{"compound": "dissociative ionization of gaseous Fe(CO)2(NO) by electron impact to give Fe(CO)2 + NO⁺ + 2 e⁻", "method": "CCSD(T)//ωB97X-D3(BJ)", "remark": "not checked against measurements; some of this molecule's thresholds have a large triples correction; spin-contaminated", "thermochemical threshold at 0 K [eV]": 11.24}
{"compound": "layered hexagonal (held flat) Al0.67Sc0.33N with Y on 16.7% of the cation sites", "system": "clamped to the wurtzite phase's (0001) plane at +3% biaxial strain, one quasi-random Al24Sc16Y8N48 cell", "method": "PBEsol", "remark": "not checked against measurements", "unit-cell dimension a [Å]": 3.515, "cell length c [Å]": 4.481}
{"compound": "Al2 Cu1", "space_group": "I4/mcm", "system": "carbon interstitial defect neighboring a vacancy on the copper sublattice", "method": "r²SCAN", "relaxation volume in a 192-site supercell [Å³]": 0.8, "minimum interatomic distance between the defect atom and Al [Å]": 1.93, "d(C–vac) [Å]": 2.56}
{"compound": "diamond (C)", "system": "substitutional beryllium impurity neighboring a substitutional magnesium impurity, lowest-energy structure taken separately for each charge", "method": "DD-r²SCAN", "minimum principal component of the elastic dipole tensor, charge state -1, Fermi level at the valence band maximum (positive for expansion) [eV]": 19.9, "P_2 (principal elastic dipole components ordered P_1 ≤ P_2 ≤ P_3, positive = expansive), q = -1, E_F = E_VBM [eV]": 32.1, "P_1 in the -1 charge state for E_F = E_v (elastic dipole principal values ordered P_1 ≥ P_2 ≥ P_3, positive for dilatation of the crystal) [eV]": 42.3}